DFT results

(100)-oriented Ge substrate (2×1, every dimer atom bonded to one H) relative to an amorphous SiO2 substrate (4.1 OH/nm²), initial uptake of (tert-butyl)phosphine with no inhibitor, under 10 Pa of precursor by transition-state theory on r2SCAN+rVV10 (no better than guessing on published processes) (remark: this method missed its lab check on sticking probabilities; first steps on ideal surfaces, not a film's selectivity; one patch of a glass that a learned potential made; the limits are for a further step that takes 1 s or no time; the slab has a lower form; this approach missed its lab check on selectivity; uptake on SiO2 may be too low) => lower-limit uptake-rate ratio of hydrogen-passivated germanium to SiO2 at 400 °C (log10 scale) 3.3, lower-limit uptake-rate ratio of hydrogen-passivated germanium to SiO2 at 500 °C (log10 scale) 2.6, lower-limit uptake-rate ratio of hydrogen-passivated germanium to SiO2 at 600 °C (log10 scale) 2.4, upper limit of the log10 uptake rate ratio, H-terminated Ge vs. SiO2, at 400 °C 10.3, upper limit of the log10 uptake rate ratio, H-terminated Ge vs. SiO2, at 500 °C 9.1, upper limit of the log10 uptake rate ratio, H-terminated Ge vs. SiO2, at 600 °C 8.2